DFT results

1. θ-alumina: PBEsol+D3(BJ) (remark: doubtful: it includes the strain energy of another functional's geometry) formation energy from the elements -3.06 eV per atom; vs experiment: Al2O3 (α, R-3c): formation enthalpy -1675.7 kJ/mol
2. (11-20) Ca2BiS surface [R-3m, #166], 6.0 Å thick layer: PBEsol electron work function 2.33 eV
3. TiMo3STe7 [Pm, #6], substitutional bromine impurity at the tellurium site (BrTe) (site 1 of 7), 1-in-14 replacement: LDA density of states within about 0.4 eV of the Fermi energy 0.477 states/eV per atom
4. Sr2P [R-3m], (10-11) surface, 11.2 Å film: BLYP electron work function 2.09 eV